Compound & Symmetry & System & Theory & Remark & Result \\
\hline
polar α-In2Se3-type monolayer Ga2Se3 carrying a GaSe-type InS monolayer on top & - & 1×1 on 1×1 supercell, polar layer strained to match, its dipole pointing toward the GaSe-type InS on its fourfold side & rev-vdW-DF2 & not checked against measurements & electrostatic potential step ΔV (upper minus lower vacuum) 0.980 V \\
TiSi & Pnma, no. 62 & Pd_Si center, Δμi ≤ 0 and vacancy E_f ≥ 0 as the only bounds on the rich limits, no limits from other compounds & DFT-r2SCAN & not checked against measurements & Pd impurity formation energy in the Ti-rich limit, referenced to bulk Pd -0.42 eV; Pd impurity formation energy in the Si-rich limit, referenced to bulk Pd 1.19 eV \\
HfO2/InP(001) stack (In-terminated substrate) & - & O atom (bonded to 1 H at 0.97 Å, 2 In at 2.30 to 2.32 Å and 1 Hf at 2.50 Å; bonded to the added H; 0.3 Å into the amorphous HfO2 from the interface) at interstitial H (charge +1; at the interface) in a stack & PBEsol ΔSCF on HSE06 geometries & atoms' shifts narrowly missed their lab check; one small model of the interface & oxygen 1s binding energy minus its average over the interior of the amorphous HfO2 lacking the defect 1.44 eV; oxygen 1s chemical shift excluding final-state screening, referred to the average photoemission line inside the amorphous HfO2 film without the defect 1.39 eV; screening contribution to the O 1s binding-energy shift with respect to the average inside the a-HfO2 without the defect 0.05 eV \\
amorphous oxide with a metal composition of In:Ga:Zn = 3:1:1 & - & O atom (bonded to 2 In and 1 Ga; 3.46 Å from the defect) at interstitial H (charge +1; as a hydroxyl; nearest metals In at 2.6 Å, Ga at 2.7 Å, In at 2.7 Å, In at 2.8 Å and In at 2.8 Å) & DFT-r2SCAN & not checked against measurements; a learned potential made the glass; without the cell's charged background, about 0.2 eV higher per unit of positive charge; with the core hole its sign may differ & initial-state O 1s core-level binding energy shift relative to the O average in the defect-free film 0.11 eV; ΔEB(O 1s, initial state) with respect to the same site in the defect-free cell 0.15 eV \\
WSi2 & I4/mmm, no. 139 & 0.2 at% W above stoichiometry & RPBE + dilute-defect thermodynamics & the same calculation in r2SCAN missed its lab check on diffusion in compounds; a lower path may exist; may not be converged with the cell's size & Arrhenius activation energy of Dc for the Si antisite-vacancy pair at 300 °C, including defect formation and migration 17.25 eV; Arrhenius activation energy of Dc for the W antisite-vacancy pair at 300 °C, including defect formation and migration 3.11 eV; Q2V,eff (∥ c, 300 °C), E_f,2V + Em,2V 9.57 eV; c-axis effective activation energy for diffusion mediated by W interstitials at 300 °C, E_f + Em 9.20 eV \\
RhSi & Pnma, no. 62 & bound C–vacancy pair, with the vacancy on the Rh site, & RPBE on rescaled r²SCAN geometries & not checked against measurements & log₁₀ cv for 50% C trapping at 100 °C (cv in vacancies per host atom) -22.9; log₁₀ cv for 50% C trapping at 400 °C (cv in vacancies per host atom) -12.8; log₁₀ cv for 50% C trapping at 800 °C (cv in vacancies per host atom) -8.1 \\
(101) surface of α-cristobalite SiO2 with 4.9 Q³ silanols/nm² & - & band of the bend of OH bonded to Si (the lower in wavenumber of 2 such; one mode per cell) at the reacting site after the step O-Ru(C5H5)* + H2O + H2O → O-Ru(OH)* + CpH + H2O (earlier: RuCp2 binds at O-H and loses Cp as CpH), cell covering 1.6 square nanometres & rev-vdW-DF2 & not checked against measurements; the product may have lower forms & IR intensity per cell with the field normal to the surface 13 km/mol \\
a-InZnO (In:Zn = 5:1) & - & O atom (bonded to 4 In at 2.17 to 2.23 Å), defect-free quenched configuration #3 & DFT-r2SCAN & such values missed their lab check; a learned potential made the glass & NQCC C_Q for ¹⁷O 1.47 MHz; EFG asymmetry parameter η 0.72 \\
H-covered Si(001)-2×1 with unrebonded SB steps & - & reaction SnH4(g) + H* → SnH3* + H2(g) (exchange with a surface group; the molecule's Sn atom gives one of its own H atoms to the leaving group, and takes the surface's) at a surface Si atom at a step's edge, 4.73 nm² cell & transition-state theory on ωB97M-V//r²SCAN+rVV10 with a CCSD(T) cluster correction & not checked against measurements & log10 of the gas-surface reaction rate in s⁻¹ per free site at a reactant gas pressure of 1 Torr and 400 °C -9.3; log10 of the gas-surface reaction rate in s⁻¹ per free site at a reactant gas pressure of 1 Torr and 600 °C -6.1; log10 of the gas-surface reaction rate in s⁻¹ per free site at a reactant gas pressure of 1 Torr and 800 °C -4.0; log10 of the gas-surface reaction rate in s⁻¹ per free site at a reactant gas pressure of 1 Torr and 1000 °C -2.5; lg(k/s⁻¹), adsorbed state → TS, at 400 °C -2.0; lg(k/s⁻¹), adsorbed state → TS, at 600 °C 1.6 \\
Pd_5 cluster on the clean wurtzite ZnO(10-10) surface & - & most stable configuration found, no reaction with the surface & rev-vdW-DF2 & the same calculation in r2SCAN+rVV10 missed its lab check & Eb/n relative to isolated adatoms (positive = attractive) 0.81 eV; energy to remove one atom from the cluster as an isolated adatom 1.19 eV; formation energy per atom relative to the bulk metal 1.26 eV; cohesive energy per atom of the adsorbed cluster, including its bonding to the surface, vs. free atoms (positive = bound) 2.77 eV; splitting energy into 3-atom + 2-atom adsorbed clusters 1.82 eV \\
HCOOH/Ni(111), clean surface & - & undissociated, 1.20 molecules/nm² & r²SCAN+rVV10 & - & surface deformation energy 0.09 eV; deformation energy of the adsorbate 0.10 eV; interaction energy between the deformed adsorbate and the deformed surface -1.02 eV; Ec^nl contribution to E_ads -0.23 eV; change in vibrational zero-point energy (ZPE) due to adsorption 0.00 eV; highest harmonic wavenumber of the adsorbate 3083 1/cm \\
the aqueous oxidation of the Si-H bond of Si(GeH3)3-H (a cluster model of SiGe) by H2O2 with HF & - & 3 further explicit waters, etchant at 1 mol/L, its parts already together, one-step oxidation & ωB97M-V/SMD//B3LYP-D4 & this method missed its lab check & Gibbs energy of activation at 25 °C taken as the largest increase from the reactants or any preceding minimum 145.1 kJ/mol; log₁₀(k_TST/s⁻¹) per bond (25 °C, [preassociated etchant] = 1 M) -12.6 \\
a-GaZnO (Ga:Zn = 5:1) & - & O atom (bonded to 3 Ga; 3.49 Å from the defect) at interstitial H (charge -1; as a hydroxyl; nearest metals Ga at 2.3 Å, Ga at 2.4 Å, Ga at 2.4 Å, Zn at 2.7 Å and Ga at 3.1 Å) & DFT-r2SCAN & not checked against measurements; a learned potential made the glass; metals trap two of the electrons; includes a lasting rearrangement of the glass; without the cell's charged background, about 0.2 eV higher per unit of positive charge; with the core hole its sign may differ & initial-state O 1s core-level binding energy shift relative to the O average in the defect-free film 0.71 eV; ΔEB(O 1s, initial state) with respect to the same site in the defect-free cell -0.37 eV \\
protolytic elimination of HCl from ScHCl2 + H2 to form ScH2Cl in the gas phase & - & - & ωB97M-V//ωB97X-D3(BJ) & this method missed its lab check on transition metals' reaction enthalpies & enthalpy change from reactants to products at 298 K 210.5 kJ/mol; reaction Gibbs free energy (T = 100 °C, p = 1 bar) 202.3 kJ/mol; reaction Gibbs free energy (T = 200 °C, p = 1 bar) 200.1 kJ/mol; reaction Gibbs free energy (T = 300 °C, p = 1 bar) 197.9 kJ/mol; reaction Gibbs free energy (T = 400 °C, p = 1 bar) 195.8 kJ/mol \\
β-Ga2O3 & - & N_O-V_O pair, O sites: CN = 4 to Ga, d_avg = 2.01 Å, and CN = 3 to Ga, d_avg = 1.87 Å, M = 1 μB (q = 0), 0 μB (q = -1), metastable at q = 0 & HISS & one charge is never the lowest (negative U); the host also self-traps holes; such barriers missed their lab check, and real ones can be far lower & Marcus hole-capture barrier, q = -1 0.38 eV \\
(11-20)-oriented 4H-SiC with an otherwise H-saturated surface & - & reaction SiCl2(g) + CH3* → CH2(SiHCl2)* (insertion in a surface bond) at a surface Si atom, with H bonded to a neighboring C, cell area 1.07 nm² & transition-state theory on rev-vdW-DF2//r²SCAN+rVV10 & not checked against measurements; a higher saddle may lie on the way & log10 of the pseudo-first-order rate constant (s⁻¹) for reaction of a free site with the gas at 1 Torr and 1100 °C -3.6; log10 of the pseudo-first-order rate constant (s⁻¹) for reaction of a free site with the gas at 1 Torr and 1350 °C -2.6; log10 of the pseudo-first-order rate constant (s⁻¹) for reaction of a free site with the gas at 1 Torr and 1600 °C -1.9; log10(kf/s⁻¹) at 1100 °C starting from the adsorbed pre-reaction complex 5.2; log10(kf/s⁻¹) at 1350 °C starting from the adsorbed pre-reaction complex 6.4; log10(kf/s⁻¹) at 1600 °C starting from the adsorbed pre-reaction complex 7.2 \\
amorphous InGaZnO4 surface model (OH coverage = 6.9 nm⁻²) & - & band of the symmetric C-H stretch of CH3 bonded to Al (2 modes per cell) at the reacting site before the step O-H* + O-AlMe2* → (O)2AlMe* + CH4 (earlier: AlMe3 monomer binds at O-H and loses Me as CH4), cell covering 1.2 square nanometres & r²SCAN+rVV10 & one small patch, and a learned potential made the glass; noisy force constants & interatomic force constant along the bond axis, from the Cartesian Hessian 29.2 eV/Å² \\
SiO2 on (001) silicon under 1.5% in-plane biaxial compression & - & Si vacancy (charge -1; spin moment 1 μB; 2.1 Å into the Si from the interface; nearest its centre are Si at 1.5 Å, Si at 2.1 Å and Si at 2.1 Å) in a stack & PBEsol on HSE06 geometries & atoms' shifts narrowly missed their lab check; one small model of the interface & defect-induced Si 2p core-level binding-energy shift without final-state effects, for an individual atom 3.2 Å from the defect centre -0.13 eV; defect-induced Si 2p core-level binding energy shift (initial-state approximation, single atom at 3.5 Å from the defect centre, lower-valued of 2 groups there) -0.30 eV; initial-state Si 2p BE shift due to the defect for the atom with the higher of 2 distinct values 3.5 Å from its center -0.14 eV; defect-induced Si 2p BE shift without final-state effects (mean of 2 atoms 3.7 Å from the defect center) -0.28 eV; defect-induced Si 2p core-level binding energy shift (initial-state approximation, single atom at 3.9 Å from the defect centre, lower-valued of 2 groups there) -0.50 eV; initial-state Si 2p BE shift due to the defect for the atom with the higher of 2 distinct values 3.9 Å from its center -0.35 eV \\
H2* + F* → HF* + H* on RhAl(110) (Al/Rh termination, precovered with 9.9 F per nm²) & - & 1.01 nm² of surface per periodic cell & rev-vdW-DF2 & this method missed its lab check on clean surfaces' barriers; the layer has a lower arrangement that the search missed; the barrier may be too high, as the path starts above the reactants' lowest state; the surface itself rearranges; the search may have missed a lower arrangement of the layer; may include a further rebuilding of the surface; only an estimate, as no saddle converged; the clean surface's value is doubtful; it binds differently on the clean surface & difference in gas-referenced transition-state energy between the covered and clean surfaces (covered − clean) 0.30 eV \\
amorphous In-Ga-Zn oxide (In:Ga:Zn = 1:3:6) & - & O atom (bonded to 1 In and 2 Ga at 1.82 to 2.12 Å), defect-free, quenched sample 6 & HSE06 on r²SCAN geometries & such values missed their lab check; a learned potential made the glass & NQCC C_Q for ¹⁷O 5.08 MHz \\
the reaction CHC(O)CCHO* → CC(O)CCHO* + H* on Ir(100) & - & - & RPBE//rev-vdW-DF2 & not checked against measurements & ΔE_rxn (species adsorbed separately) 0.34 eV \\
gaseous Co(O)H & - & name: hydridooxocobalt & binary-encounter-Bethe (BEB) theory on G0W0 levels//ωB97X-D3(BJ) & not checked against measurements & electron-impact ionisation rate coefficient for Maxwellian electrons at kT = 2 eV 1.1e-16 m³/s; electron-impact ionisation rate coefficient for Maxwellian electrons at kT = 3 eV 9.8e-16 m³/s; electron-impact ionisation rate coefficient for Maxwellian electrons at kT = 5 eV 6.8e-15 m³/s; electron-impact ionisation rate coefficient for Maxwellian electrons at kT = 10 eV 3.6e-14 m³/s \\
non-centrosymmetric orthorhombic Pca21 Hf0.5Zr0.5O2 with Se on 3.12% of the anion positions & - & zero external stress, single Hf16Zr16O62Se2 SQS cell, concerted ferroelectric switching by O migration across the cation layers via Pbcm & HSE06 on r²SCAN+rVV10 geometries & - & computed energy gap (at the transition state) 3.3 eV \\
CH2CNH* dissociation to CHCNH* + H* at the (111) surface of platinum & - & - & optB88-vdW//rev-vdW-DF2 & the same calculation in rev-vdW-DF2 missed its lab check & barrier height from the adsorbed reactant to the transition state 0.81 eV; Ea,app (from the gas-phase reactant) -1.09 eV \\